Calculated properties

1. Re-Ir compound Re3Ir5 [Pmm2, #25]: r2SCAN meta-GGA calculated VBM–CBM gap 0.0 eV
2. Zn3SSeTe [Cm, #8], uniaxially strained by -1.6% along [010]: GGA-PBE calculated VBM–CBM gap 0.9 eV
3. InGaAlN3 [Cm]: HSE06@PBE calculated VBM–CBM gap 2.3 eV
4. Nb2S3Te [Imm2]: r2SCAN+rVV10 calculated VBM–CBM gap 0.0 eV
5. GeSi5 [P3m1, #156], ε_biax = +2.25% in the (0001) plane: HSE06@PBE calculated VBM–CBM gap 1.0 eV
6. Ta-Nb-Re compound TaNbRe2 [C2/m, #12]: GGA-PBEsol calculated VBM–CBM gap 0.0 eV
7. Ag-Cu-In compound AgCuIn2 [Pmm2, #25], pressurized to 8 GPa: r2SCAN meta-GGA calculated VBM–CBM gap 0.0 eV
8. magnesium aluminum tin oxide (MgAl2SnO6) [R32, #155], pressurized to 4 GPa: GGA-PBEsol calculated VBM–CBM gap 1.7 eV
9. Cd2Hg3Se2Te3 [Imm2], +3% biaxial strain in the (001) plane: GGA-PBEsol calculated VBM–CBM gap 0.0 eV
10. cesium manganese chloride (CsMnCl3) [R-3m, #166]: r2SCAN meta-GGA (remark: not the ground state) calculated VBM–CBM gap 2.3 eV
11. Ga2Al3AsSb4 [Imm2]: PBE0 calculated VBM–CBM gap 1.6 eV
12. half-Heusler HfNiSi, ε_biax = +3% in the (001) plane: GW (G₀W₀@PBE) calculated VBM–CBM gap 1.0 eV